Calculated properties

dissociative electron attachment to gas-phase TiCl(OH)3 forming OH⁻ and TiCl(OH)2 by r2SCAN-D4//ωB97X-D3(BJ) (remark: not checked against measurements) => thermochemical threshold E_th(0 K) 3.02 eV
InGaZnO4 in a low-density amorphous state at 5.53 g/cm³, Ga atom (bonded to 4 O at 1.82 to 1.88 Å), defect-free, melt-quenched sample 6 by r2SCAN with semicore states (remark: such values missed their lab check; a learned potential made the glass) => ⁷¹Ga NMR quadrupolar coupling parameter C_Q -17.3 MHz
thermal ALD of Mo on Mo(110) from MoO2Cl2, then chd, doses: 10 Pa for 2 s then 100 Pa for 10 s, with 5 s purges, chd: 1,3-cyclohexadiene by a mean-field microkinetic model on optB88-vdW//rev-vdW-DF2 (worse than guessing on published processes) (remark: this model missed its lab check; saturation is unsure, as dense layers rebuild the surface; no growth of Mo; that may be false, as this functional puts deposition too far uphill; not yet steady) => net Mo gain per ALD cycle at a substrate temperature of 100 °C 0.00 atoms/nm²
cubic boron nitride, F hopping between interstitial positions, path: the lowest for long-range travel, charge -1 by GGA-PBEsol (remark: depends on the cell's size; not checked against measurements) => ΔP_min, lowest principal value of the transition-state elastic dipole tensor less the orientational average of the ground-state one (P > 0 for expansion) -18.5 eV, ΔP_2 (ΔP_1 ≤ ΔP_2 ≤ ΔP_3), principal values of the saddle-point elastic dipole minus the orientation-averaged ground-state dipole, positive = expansive -14.0 eV, largest principal value of the saddle-point elastic dipole tensor relative to the orientationally averaged ground-state dipole tensor (positive for lattice expansion) 43.7 eV
gaseous AlH2(MeCp), 10 Pa in a N2 background of 100 Pa by unimolecular rate theory on r2SCAN-D4//PBE0-D3(BJ) (remark: the same calculation in ωB97M-V missed its lab check on main-group rates) => log10(k_max / s⁻¹) for total one-step unimolecular decomposition at 100 °C, with k_max an upper bound -12.3, log10(k_max / s⁻¹) for total one-step unimolecular decomposition at 200 °C, with k_max an upper bound -6.7, log10(k_max / s⁻¹) for total one-step unimolecular decomposition at 300 °C, with k_max an upper bound -3.3, log10(k_max / s⁻¹) for total one-step unimolecular decomposition at 400 °C, with k_max an upper bound -0.8, temperature giving an upper bound of 0.01 s⁻¹ on the total first-order rate constant for one-step unimolecular decomposition 345 °C
neutral Tc atom interacting with a neutral Sn atom in vacuum, lowest state found, a positive value means Sn is the positive end of the dipole by scalar-relativistic r2SCAN => electric dipole moment μ(r = 1.4 Å) -0.95 D, electric dipole moment μ(r = 1.5 Å) 0.56 D, electric dipole moment μ(r = 1.6 Å) 0.26 D, electric dipole moment μ(r = 1.8 Å) -1.20 D, electric dipole moment μ(r = 2 Å) -1.64 D, electric dipole moment μ(r = 2.2 Å) -1.81 D
Hf0.5Zr0.5O2 (polar orthorhombic, Pca2_1) co-doped with Gd on 12.5% and Ge on 6.25% of cation sites, with charge-compensating vacancies on 3.12% of the O sublattice, stress-free, Hf13Zr13Gd4Ge2O62 SQS supercell, one configuration by r²SCAN => ε_r^S (static, mean) 24.2, long-axis (a) static dielectric constant, strain-clamped 21.2, ε_22(0), electronic plus ionic, at fixed strain 25.4, clamped static relative permittivity along the polar axis c 25.8
wurtzite gallium nitride, Ga vacancy complexed with the H interstitial, M_tot = 1 μ_B at q = +1, M_tot = 2 μ_B at q = 0 by DD-r2SCAN (remark: the spin is unsure; may be a broken-symmetry spin state; from an extrapolated curve; such barriers missed their lab check, and real ones can be far lower) => E_b,p (classical, CC diagram, q = 0 before capture) 0.04 eV
gas-phase dissociative ionization e⁻ + NbEtCl4 → NbEtCl3⁺ + Cl + 2 e⁻ by ωB97M-V//ωB97X-D3(BJ) (remark: not checked against measurements) => thermochemical threshold E_th(0 K) 10.41 eV
the Hf adatom on Al-terminated D022 Al3Hf(101), ideal cut, lowest-energy termination by RPBE + transition-state theory with r2SCAN vibrations (remark: the same calculation in r2SCAN missed its lab check on pure metals' adatoms; its lowest form is Hf on Al's site plus Al adatom) => log10 D of the defect itself, not weighted by its concentration, in cm²/s at 300 °C along [010] -11.0, log₁₀ δD (surface mass transport, cm³/s, 100 °C, along [010], stoichiometric) -40.0, log₁₀ δD (surface mass transport, cm³/s, 300 °C, along [010], stoichiometric) -29.8, log₁₀ δD (surface mass transport, cm³/s, 400 °C, along [010], stoichiometric) -27.0
gaseous TeBr3, name: tellurium tribromide by PBE0-D3(BJ)//ωB97X-D3(BJ) (remark: not checked against measurements) => ionization energy without geometry relaxation 8.69 eV, adiabatic IE 7.62 eV, E(neutral) − E(anion) with both at the neutral equilibrium geometry 2.90 eV, adiabatic electron affinity 3.66 eV, anion VDE 3.79 eV
AlCpI2 adsorbed on Al/Rh-terminated RhAl(110) by rev-vdW-DF2 (remark: some starts fell apart, so it may be short-lived) => ΔE_ZPE upon adsorption -0.03 eV, net atoms-in-molecules (AIM) charge of the adsorbate -0.06 e, adsorption-induced work function shift Δφ for a surface area of 1.01 nm² per adsorbate -0.93 eV, ω_max of the adsorbate (harmonic) 3087 cm-1
third intermediate in the aqueous cleavage of the Si-Si bond of Si(OH)3-SiH3 (a cluster model of silicon) by water, 2 further explicit waters, in pure water, associative path; at this point: with the bond broken and a new group on the center by B3LYP-D4/C-PCM (remark: a structure keeps a stray imaginary mode) => Si–Si(leaving group) distance 4.155 Å
β-silicon carbide, B interstitial by DD-RSH-CAM + a hydrogenic model with r2SCAN's band mass (remark: a lower state may be missing; this method missed its lab check) => transition level ε(+1/0) measured from the VBM 2.40 eV, donor ionization energy (+1/0) 0.04 eV
volume diffusion of Cu in fcc Al by r²SCAN (remark: this method missed its lab check) => Q_d, including any defect formation 1.39 eV
wurtzite ZnO [P63mc], N on O's site next to a vacancy of Zn, charge -2, spin 1/2, about Cs symmetry, nucleus: Zn with 1 N at 1.90 Å and 3 O at 1.98 to 2.03 Å, 1.9 Å from the atom with the most spin, mean of 2 alike by r2SCAN on HSE06 geometries (remark: the isotropic part lacks core polarization) => ⁶⁷Zn Fermi contact parameter a -34.1 MHz, ⁶⁷Zn anisotropic hyperfine constant b (A∥ = a + 2b) -2.70 MHz
GeH4 adsorbed on bare MgO(100), coverage 0.71 per nm², intact by r2SCAN+rVV10 => E_def(surface) 0.00 eV, ΔE_def of the adsorbate 0.00 eV, ΔE_int of the deformed adsorbate and slab -0.30 eV, nonlocal correlation contribution to the adsorption energy (dispersion) -0.15 eV, ΔZPE_ads 0.04 eV, ω_max of the adsorbate (harmonic) 2164 cm-1
gas-phase reaction CH3CH2I → C2H5 + I by r2SCAN-D4//PBE0-D3(BJ) => molar enthalpy of reaction at 298 K 211.4 kJ/mol
bare Cu(111) versus methylated amorphous SiO2 (a model of SiOCH), with 2.8 Si-CH3 and 1.4 OH per nm², initial uptake of bis(ethylcyclopentadienyl)ruthenium after the inhibitor hexafluoroacetylacetone (enol) (100 Pa; a layer with a one-molecule gap in each cell wherever it stays), precursor partial pressure 10 Pa by transition-state theory on r2SCAN+rVV10 (no better than guessing on published processes) (remark: this method missed its lab check on sticking probabilities; first steps on ideal surfaces, not a film's selectivity; one patch of a glass that a learned potential made; the limits are for a further step that takes 1 s or no time; the slab may have a lower form; this approach missed its lab check on selectivity; uptake on Cu(111) may be too high; uptake on SiOCH may be too high) => lower estimate of log10 of the relative uptake rate, Cu(111) vs. SiOCH, at T = 150 °C 12.5, upper limit of the common logarithm of the uptake rate on Cu(111) divided by that on SiOCH, 150 °C 22.8
amorphous TiO2 with 4.1 OH per nm², reaction O-H* + MoCl5 → O-MoCl4* + HCl at a full inhibitor layer of acetylacetone (enol) (bound by Hacac + OH* → C5H7O2* + H2O; 2.0 per nm²), 1.46 nm² cell by r2SCAN+rVV10 (remark: one patch of a glass that a learned potential made) => QTAIM charge of the reacting O atom at the transition state -1.07 e, QTAIM charge of the reacting H atom at the transition state 0.50 e, QTAIM charge of the reacting Mo atom at the transition state 2.21 e, QTAIM charge of the reacting Cl atom at the transition state -0.52 e
amorphous indium zinc oxide with an atomic In:Zn ratio of 2:1, O atom (bonded to 1 In and 2 Zn at 1.86 to 2.10 Å), defect-free, melt-quenched sample 2 by r2SCAN with semicore states (remark: such values missed their lab check; a learned potential made the glass) => nuclear quadrupole coupling constant C_Q of ¹⁷O 4.50 MHz
M-phase (P21/c) ZrO2 (101) film with 12 layers of metal ions and vacuum on both sides, pristine surface by r2SCAN+rVV10 (remark: this method missed its lab check) => cation interlayer relaxation Δd_1,2 vs. bulk (counted from the surface inward, top and bottom averaged) -25.3 %, cation interlayer relaxation Δd_2,3 vs. bulk (counted from the surface inward, top and bottom averaged) 16.1 %, cation interlayer relaxation Δd_3,4 vs. bulk (counted from the surface inward, top and bottom averaged) -3.4 %, cation interlayer relaxation Δd_4,5 vs. bulk (counted from the surface inward, top and bottom averaged) 1.7 %, cation interlayer relaxation Δd_5,6 vs. bulk (counted from the surface inward, top and bottom averaged) -0.2 %, cation interlayer relaxation Δd_6,7 vs. bulk (counted from the surface inward, top and bottom averaged) 0.7 %
fluorine interstitial (F_i) in a-In-Ga-Zn-O with In:Ga:Zn = 1:3:2, Fermi energy at E_C, chemical potential set by ½F2 by HSE (remark: a learned potential made the glass; not checked against measurements) => SD of E_form over sites (charge state -1) 0.20 eV
the third transition state in the aqueous cleavage of the Ge-O bond of GeF3-OGe(OH)3 (a cluster model of GeO2) by H2O2 (keeping its O-O bond), 3 further explicit waters, etchant at 1 mol/L, associative path; at this point: Ge-O forms by ωB97M-V/SMD//B3LYP-D4 => Ge–O(leaving group) Wiberg bond index 0.68, charge of the central Ge in Knizia's intrinsic atomic orbital scheme 1.84 e, intrinsic atomic orbital (IAO) charge of the departing oxygen -0.93 e, Wiberg index of the developing Ge···O bond 0.08
tantalum nitride (TaN) [Fm-3m], fully relaxed (110)[1-10] shear deformation by r²SCAN (remark: in r2SCAN the structure is unstable, or nearly so, even before it's strained) => ΔV/V_0 at shear strain γ = 1.4% 0.0 %, ΔV/V_0 at shear strain γ = 3.5% 0.2 %, ΔV/V_0 at shear strain γ = 7% 0.9 %, ΔV/V_0 at shear strain γ = 10.5% 1.9 %, ΔV/V_0 at shear strain γ = 12.2% 2.6 %, ΔV/V_0 at shear strain γ = 13% 2.9 %
gaseous Ta(NH2)⁺, quartet, cation of: amidotantalum by B2GP-PLYP-D3(BJ)//ωB97X-D3(BJ) (remark: the doublet is spin-contaminated, so the true gap may differ much; a ground state's spin is unsure) => electronic energy of the doublet relative to the quartet 0.17 eV
quartz (silica) [P3_221], Gd incorporated on the Si sublattice by G0W0@r2SCAN + r2SCAN relaxation energies (remark: an unsure finite-size correction; the carriers may be the host's own; a charge may not be stable; the host's gap may be too narrow; the carriers probably lie mostly on the host's atoms; not converged with the cell's size; not checked against measurements; 4f levels left out) => transition level ε(+2/+1) measured from the VBM 0.56 eV
amorphous SiO2 with one OH group to six Si (modelled as Si36O75H6), one N2 molecule, at one cell's lowest site, centred 3.17 Å from the nearest atom of the undisturbed glass, closest contact N to O 3.05 Å by r2SCAN on r2SCAN+rVV10 geometries (remark: not checked against measurements; the glass is a bond-switching model) => energy of solution from the gas phase (negative if energetically favourable) -0.09 eV
short-circuited SrIrO3/KNbO3/SrIrO3 (001) capacitor with a tetragonal P4mm film and SrO-terminated electrodes, 17 cation planes thick, ending in NbO2, cubic perovskite SrIrO3 strained to fit the film, abrupt single-domain model, planes counted from the interface that the polarization points away from by r2SCAN+rVV10 (remark: not checked against measurements) => DOS at the Fermi level in cation layer 13 0.39 per eV per cation, DOS at the Fermi level in cation layer 14 0.0066 per eV per cation, DOS at the Fermi level in cation layer 15 0.46 per eV per cation, DOS at the Fermi level in cation layer 16 0.0072 per eV per cation, DOS at the Fermi level in cation layer 17 0.49 per eV per cation
carbon incorporated in place of oxygen in an orthorhombic Hf0.5Zr0.5O2 thin-film stack contacted on both sides by TiN(111), mixed Ti/Zr site (3 Ti, 1 Zr), 1.4 Å from the electrode's outermost plane at interface 1, 6.3×10¹³ cm⁻² by r²SCAN (remark: one site in one model; the defect moves or rebonds away from this site) => electron transfer to the electrode from the defect (QTAIM/Bader), number of electrons -0.25, length of the shortest bond formed by the C atom, with Ti 2.13 Å, Q_Bader(C) -2.03 e
the gas-phase reaction Zr(SiMe3)(NMe2)3 → Zr(NMe2)3 + SiMe3 by a collision-limit estimate on CCSD(T)//PBE0-D3(BJ) (remark: not checked against measurements) => log10 k_∞ (s⁻¹), upper bound, 200 °C -10.0, log10 k_∞ (s⁻¹), upper bound, 300 °C -4.8, log10 k_∞ (s⁻¹), upper bound, 400 °C -1.2
amorphous Si3N4 surface with 4.3 NH2 nm⁻² and 4.3 NH nm⁻², butyl(dimethylamino)dimethylsilane adsorbed, A = 2.33 nm² per cell by transition-state theory on rev-vdW-DF2//r2SCAN+rVV10 (remark: not checked against measurements; one patch of a glass that a learned potential made; the slab has a lower form) => 150 °C rate constant for desorption as the intact molecule, as log10(k/s⁻¹) 11.6